First-principles data

Tc₂ZrHf (space group Fm3̄m), (211)-oriented surface; r²SCAN+rVV10; work function 3.88 eV
Ba2Ca2Al15 (space group R-3m), (0001) surface, another cut; r2SCAN; work function 3.03 eV